Computed values

nitronium nitrate (nitric anhydride) [P6₃/mmc] was studied in r2SCAN+D4, where its electron band mass equals 7.23 m_0.
WRu2Zn [P4/mmm] (on the lattice of WCo2Zn) was studied in PET-OMat-S (machine-learned potential), where its bulk modulus equals 453 GPa.
Ti6ZnGa [Pm-3] was studied in HSE06 hybrid DFT, where its computed band gap equals 0.0 eV.
monoclinic MnNi₆ [C2/m] was studied in HISS, where its computed band gap equals 0.0 eV.
Within DFT-LDA, MgSc2SnO6 [R3] (remark: doubtful: it includes the strain energy of another functional's geometry) is found to have a ΔEf of -3.2 eV/atom.
orthorhombic Cs₂CuMnI₅Cl [Fmm2] (uud state) was studied in DFT-LDA, where its max. atomic spin moment ms equals 3.755 Bohr magnetons and its E − E(FM start) equals 3.010 meV per Mn atom.
Within PET-MAD-S 1.6 (machine-learned potential), tetragonal Ru₂NiRhAl₂ [P4mm] (P = 5 GPa) is found to have a V/N of 13 A^3/atom.
Within r2SCAN meta-GGA, triclinic W₂Mo₄AlGa [P1] is found to have a volumetric mass density of 11.60 g/cm3, a mean NN distance of 2.543 Å, a unit-cell edge length a of 6.976 Å, a b-axis lattice constant of 7.018 Å and a cell parameter along the c axis of 8.575 Å.
Within HSE06 hybrid DFT, tetragonal Y₄AgZn [P4/mmm] is found to have an electronic DOS in a window of about ±0.2 eV centered on the Fermi energy of 0.727 states/eV per atom.
tetragonal Ti₈Ru₃Cu₅ [P4mm] was studied in DFT (PBEsol), where its electronic DOS in a window of about ±0.4 eV centered on the Fermi energy equals 0.991 states/eV per atom, its Hill-averaged shear modulus GH equals 63.09 GPa, its polycrystalline Young's modulus (Hill) equals 167.5 GPa, its c11 equals 265.5 GPa, its c12 equals 87.03 GPa and its c13 equals 134.5 GPa.
Pb6STe5 [C2/m] was studied in DFT (PBEsol), where its V/N equals 32 A^3/atom.
Within PET-OMAD-S (machine-learned potential), trigonal Au₄Ga₃Sb₃ [P3m1] is found to have a V/N of 22 A^3/atom.
Within PET-OMAD-S+D3(BJ) (machine-learned potential), monoclinic SnZrSSe₃ [P2₁/m] is found to have a bulk modulus of 43 GPa.
cubic TaCoSi [F-43m] was studied in DFT (PBEsol), where its lowest optical-branch frequency at the BZ center (negative for an imaginary mode) equals 270.9 cm-1.
Within HSE06+D3, O1-nickel(IV) oxide [P-3m1] (-1.6% strain applied along the [1-100] axis) is found to have a strain energy Es of 3.030 meV per atom and a uniaxial normal stress (compression negative) of -5.964 GPa.
Within r2SCAN meta-GGA, cubic Ti₃Ru [Fm-3m] (P = 2.5 GPa) is found to have a V/N of 16 A^3/atom.
Nb2Ti3V4 [P-3m1] (+2% biaxial strain in the (0001) plane, other dimensions held) was studied in HISS, where its electronic DOS in a window of about ±0.2 eV centered on the Fermi energy equals 0.524 states/eV per atom, its strain energy Es equals 14.81 meV per atom and its average in-plane stress (tensile positive) equals 7.250 GPa.
tetragonal PtNiAl₂ [P4/mmm] was studied in RPA@r2SCAN, where its ΔEf equals -0.8 eV/atom.
Within r2SCAN meta-GGA, B3 beryllium telluride (-1.2% strain applied along the [110] axis) is found to have an electron band mass of 0.36 m_0.
rhombohedral TiAlCu₃ [R-3m] (ordering with R-3m symmetry, 37% of pairs unlike) was studied in PBEsol+DMFT, where its largest persistent d-electron local moment in the paramagnet equals 0.240 Bohr magnetons, its largest instantaneous d-shell magnetic moment equals 1.695 Bohr magnetons and its m*/m_band equals 1.171.
Within r2SCAN meta-GGA, orthorhombic Zr₂Co₂Ni [Immm] ((001)-plane biaxial strain: +1.6%, cell clamped out of plane) is found to have a mean NN distance of 2.436 Å, a shortest bond length from Co to its first coordination sphere of 2.269 Å and a d_max from Co to its first coordination shell of 2.843 Å.
triclinic C₆H₅IN₂ [P-1] (P = 4 GPa) was studied in HSE06+D3, where its unit-cell edge length a equals 5.726 Å, its b-axis lattice constant equals 7.736 Å, its cell parameter along the c axis equals 7.858 Å, its volumetric mass density equals 2.554 g/cm3, its mean NN distance equals 1.200 Å and its mean first-shell distance at the I site equals 2.401 Å.
MgSnSeTe [P63mc] (on the lattice of CdSnSeTe) was studied in rev-vdW-DF2, where its hole effective mass (harmonic mean over directions) equals 0.468 m_0.
Within DFT-LDA, Cd4S2SeTe [P3m1] (-1% uniaxial strain along [0001]) is found to have a strain energy Es of 0.538 meV per atom and a uniaxial normal stress (compression negative) of -0.624 GPa.
CoSb2-type iridium dinitride (biaxial ε∥ = -2.25%, (100) plane) was studied in DFT (PBEsol), where its electron band mass equals 1.71 m_0.
hexagonal YZr₃N₄ [P6₃/mmc] was studied in PET-OMAD-S (machine-learned potential), where its Hill-averaged shear modulus GH equals 136.4 GPa, its polycrystalline Young's modulus (Hill) equals 338.1 GPa, its c11 equals 385.0 GPa, its c12 equals 123.2 GPa, its c13 equals 137.0 GPa and its c33 equals 379.9 GPa.
Ba2AlNbO6 [Fm-3m] was studied in DFT-LDA, where its computed band gap equals 3.1 eV.
hexagonal PtAg₁₅ [P-6m2] was studied in PET-OMAD-S (machine-learned potential), where its lowest optical-branch frequency at the BZ center (negative for an imaginary mode) equals 55.11 cm-1.
Within LDA (VWN), monoclinic NaHTe [P2₁/m] is found to have a computed band gap of 1.9 eV.
tetragonal HfTiAu₂Cu₂In₂ [I-4] was studied in MACE-MPA-0 (machine-learned potential), where its lowest optical-branch frequency at the BZ center (negative for an imaginary mode) equals 31.18 cm-1.
monoclinic Ca₃PtCu [P2₁/m] was studied in r2SCAN meta-GGA, where its ΔEf equals -0.5 eV/atom.
triclinic C₆H₂B₂Cl₂O₄ [P-1] (P = 1 GPa) was studied in r2SCAN+D3(BJ) (remark: doubtful: two programs disagree under rVV10), where its electron band mass equals 1.82 m_0.